First-principles data

crystal	system	theory	remark	result
rutile-phase GeO2 (space group P42/mnm) with 1.04% of the O atoms replaced by Cl (7.5×10²⁰ cm⁻³)	periodic array of neutral dopants, at the undoped r2SCAN lattice, no spin-orbit coupling	LAK on r2SCAN geometries	the same calculation in HSE06 missed its lab check	Fermi level above the valence band edge 3.718 eV; rise of the absorption edge 0.999 eV; optical effective mass of the electrons 0.425 m_e; unscreened plasma energy 1.56 eV
Sn-doped BP (F-43m, 6.25% of B sites substituted, 2.7×10²¹ cm⁻³)	periodic array of neutral dopants, at the undoped r2SCAN lattice, no spin-orbit coupling	LAK on r2SCAN geometries	the same calculation in HSE06 missed its lab check; the Fermi level is uncertain	Fermi level above the valence band edge 1.914 eV
rutile GeO2 (P42/mnm) with Ta on 2.08% of the Ge sites (7.5×10²⁰ cm⁻³)	periodic array of neutral dopants, at the undoped r2SCAN lattice, no spin-orbit coupling	r2SCAN	the same calculation in HSE06 missed its lab check; dopant states pin the Fermi level, so the carrier count is an estimate	Fermi level above the valence band edge 2.972 eV; rise of the absorption edge 0.587 eV
tin-doped InSb (F-43m) with a dopant concentration of 9.0×10²⁰ atoms/cm³ (6.25% of the indium replaced)	periodic array of neutral dopants, at the undoped r2SCAN+rVV10 lattice, no spin-orbit coupling	LAK on r2SCAN geometries	the same calculation in HSE06 missed its lab check; the sampled k-points may miss some valleys	Fermi level above the valence band edge 1.170 eV; rise of the absorption edge 0.894 eV
hydrogen-doped α-Ga2O3, R-3c, with H substituting for 1.04% of the O atoms (6.5×10²⁰ /cm³)	periodic array of neutral dopants, at the undoped r2SCAN lattice, no spin-orbit coupling	LAK on r2SCAN geometries	the same calculation in HSE06 missed its lab check; the Fermi level is uncertain	Fermi level above the valence band edge 4.703 eV
Ga-doped MgZnO2 (Pmc2₁), 12.5% Ga_Zn, 2.6×10²¹ cm⁻³	ordered alloy, periodic array of neutral dopants, at the undoped r2SCAN lattice, no spin-orbit coupling	HSE06 on r2SCAN geometries	this method missed its lab check	Fermi level above the valence band edge 5.182 eV; rise of the absorption edge 1.366 eV; optical effective mass of the electrons 0.550 m_e; unscreened plasma energy 2.58 eV
Ge-doped BP (F-43m, 6.25% of B sites substituted, 2.7×10²¹ cm⁻³)	periodic array of neutral dopants, at the undoped r2SCAN lattice, no spin-orbit coupling	HSE06 on r2SCAN geometries	this method missed its lab check; the Fermi level is uncertain	Fermi level above the valence band edge 2.214 eV
c-ZnS:Br (F-43m) with Br_S on 6.25% of S sites, 1.6×10²¹ cm⁻³	periodic array of neutral dopants, at the undoped r2SCAN lattice, no spin-orbit coupling	LAK on r2SCAN geometries	the same calculation in HSE06 missed its lab check; the Fermi level is uncertain; the sampled k-points may miss some valleys	Fermi level above the valence band edge 4.254 eV; rise of the absorption edge 1.211 eV
Cl-doped MgZnO2 (Pmc2₁), 3.12% Cl_O, 1.3×10²¹ cm⁻³	ordered alloy, periodic array of neutral dopants, site beside 2 Mg and 2 Zn, at the undoped r2SCAN lattice, site symmetry m, no spin-orbit coupling	r2SCAN	the same calculation in HSE06 missed its lab check; another form is close in energy, and other methods may prefer it	Fermi level above the valence band edge 3.786 eV; rise of the absorption edge 1.141 eV; optical effective mass of the electrons 0.511 m_e; unscreened plasma energy 1.89 eV
P-doped β-Ga2O3 (C2/m, 1.67% of Ga sites substituted, 6.3×10²⁰ cm⁻³)	periodic array of neutral dopants, site beside 4 O, at the undoped r2SCAN lattice, site symmetry m, no spin-orbit coupling	TASK on r2SCAN geometries	the same calculation in HSE06 missed its lab check	Fermi level above the valence band edge 5.114 eV; rise of the absorption edge 1.066 eV; optical effective mass of the electrons 0.469 m_e; unscreened plasma energy 1.93 eV